DFT results

Nickel substituting for copper (Ni_Cu) in gamma-copper(I) bromide (substitution level 1/16) was studied in DFT (PBEsol), where its substitution energy equals 1.0 eV.
Chlorine substituting for selenium (Cl_Se) in WMoSeTe3 (P3m1) (substitution level 1/4) was studied in r2SCAN meta-GGA (remark: doubtful: it includes the strain energy of another functional's geometry), where its substitution energy equals 0.7 eV.
Within PET-OMat-S (machine-learned potential), tellurium substituting for phosphorus (Te_P) (site 2 of 4) in In3Ga2P4As (Cm) (substitution level 1/12) is found to have a substitution energy of 0.1 eV.
Vanadium substituting for zirconium (site 2 of 2) in ordered Hf0.25Zr0.75O2 (Pmm2) (substitution level 1/12) was studied in r2SCAN meta-GGA (remark: doubtful: it includes the strain energy of another functional's geometry), where its substitution energy equals 3.8 eV.
Within PET-OMat-S (machine-learned potential), Se substituting for S (site 2 of 2) in 4H-ZnS (P63mc) (1 in 16) is found to have a substitution energy of 0.3 eV.
Within PET-OMat-S (machine-learned potential), vanadium substituting for tantalum in TaWS4 (P-6m2) (substitution level 1/4) (remark: doubtful: it includes the strain energy of another functional's geometry) is found to have a substitution energy of 0.5 eV.
Within SevenNet-l3i5 (machine-learned potential), antimony substituting for germanium (Sb_Ge) (next to 1 Ge and 3 Si) in ordered Ge1.5Si1.5C (P3m1) (substitution level 1/12) (remark: doubtful: it relaxed to a cell whose proportions differ from the given one's by over 8%) is found to have a substitution energy of 0.8 eV.
A substitutional bismuth impurity (Bi_Te) in tellurium-I (substitution level 1/27) was studied in DFT (PBE) (remark: doubtful: it includes the strain energy of another functional's geometry), where its substitution energy equals -0.1 eV.
Chlorine substituting for sulfur (Cl_S) (site 1 of 2) in ordered GaSe0.5S0.5 (R3m) (substitution level 1/8) was studied in rev-vdW-DF2, where its substitution energy equals 0.9 eV.
Gallium substituting for silicon (Ga_Si) in Si4C3Ge (P-43m) (substitution level 1/32) was studied in DFT (PBE), where its substitution energy equals 0.9 eV.
Within r2SCAN+D3(BJ), As substituting for S (next to 2 Mo and 1 W) in NbW2MoS8 (Pmm2) (1 in 32) is found to have a substitution energy of 2.1 eV.
Within DFT (PBE), gallium substituting for zinc (Ga_Zn) in ZnAl2 (P-3m1) (-3% biaxial strain in the (0001) plane (cubic {111}), 1 in 9 substituted) is found to have a substitution energy of 0.2 eV.
Germanium substituting for boron (Ge_B) in a sheet of boron arsenide (substitution level 1/16) was studied in DFT (PBEsol) (remark: doubtful: it includes the strain energy of another functional's geometry), where its substitution energy equals 0.7 eV.
Within MACE-MPA-0 (machine-learned potential), Br substituting for Se (site 1 of 2) in Zn3SSe2 (P3m1) (1 in 8) is found to have a substitution energy of 0.4 eV.
Within PBE+D3(BJ), Sb substituting for S (site 4 of 4) in WMoS4 (R3m) (1 in 16) is found to have a substitution energy of 2.5 eV.
Within DFT (PBEsol), silicon substituting for phosphorus (Si_P) in rock-salt indium phosphide (Fm-3m) (substitution level 1/16) is found to have a substitution energy of 1.0 eV.
A substitutional silver impurity (Ag_In) in bcc indium (substitution level 1/32) was studied in DFT (PBE) (remark: doubtful), where its substitution energy equals 0.0 eV.
Bromine substituting for selenium (Br_Se) (site 1 of 2) in ordered MgS0.5Se0.5 (R3m) (substitution level 1/8) was studied in r2SCAN meta-GGA, where its substitution energy equals 2.2 eV.
Within DFT (PBEsol), silicon substituting for iodine (Si_I) in lithium iodate (P3) (substitution level 1/6) is found to have a substitution energy of -3.6 eV.
S substituting for P (site 3 of 5) in In2GaAl2P5 (Cm) (1 in 15) was studied in LAK (remark: doubtful: it includes the strain energy of another functional's geometry), where its substitution energy equals 0.7 eV.
Nb substituting for W in Na2WO4 (Fd-3m) (1 in 4) was studied in r2SCAN meta-GGA (remark: doubtful: it includes the strain energy of another functional's geometry), where its substitution energy equals 1.9 eV.
Se substituting for I in demicheleite-(I) (BiSI) (Pnma) (1 in 8) was studied in r2SCAN+D3(BJ), where its substitution energy equals 1.8 eV.
Within MACE-MPA-0 (machine-learned potential), Cu substituting for Zn in a sheet of ZnGa2S4 (1 in 4) is found to have a substitution energy of 1.1 eV.
Germanium substituting for silicon (Ge_Si) (next to 4 Si, 3 Ta and 1 Ti) in TiTaSi4 (P-1) (substitution level 1/24) was studied in r2SCAN meta-GGA (remark: doubtful: it includes the strain energy of another functional's geometry), where its substitution energy equals 0.5 eV.
Vanadium substituting for niobium in ordered Ta0.5Nb0.5C (P-6m2) (substitution level 1/8) was studied in DFT (PBE), where its substitution energy equals 0.3 eV.
Au substituting for Co (site 2 of 2) in NbMoCo6 (P-6m2) (1 in 18) was studied in SevenNet-0 (machine-learned potential), where its substitution energy equals 1.1 eV.
Within DFT (PBEsol), Cu substituting for Zn (site 2 of 2) in MgZn2O3 (R3) (1 in 8) is found to have a substitution energy of 2.7 eV.
Mercury substituting for boron (Hg_B) in GaAlBAs3 (C222_1) (substitution level 1/4) was studied in DFT (PBEsol) (remark: doubtful: it includes the strain energy of another functional's geometry), where its substitution energy equals 0.9 eV.
S substituting for P (next to 3 Ta and 3 W) in TaWMoP3 (P3m1) (1 in 12) was studied in r2SCAN+D3(BJ)+SOC (remark: doubtful: it includes the strain energy of another functional's geometry), where its substitution energy equals 0.4 eV.
Within r2SCAN+D3(BJ), phosphorus substituting for selenium (P_Se) (next to 2 Sn and 1 Ta) in TaSnS2Se2 (Pm) (substitution level 1/8) is found to have a substitution energy of 1.4 eV.
Lead substituting for gallium (Pb_Ga) in InGaAsSb (P3m1) (substitution level 1/9) was studied in PET-OMat-S (machine-learned potential), where its substitution energy equals 0.5 eV.
Oxygen substituting for nitrogen (O_N) (site 4 of 4) in α-silicon nitride (P31c) (substitution level 1/16) was studied in r2SCAN meta-GGA, where its substitution energy equals 1.7 eV.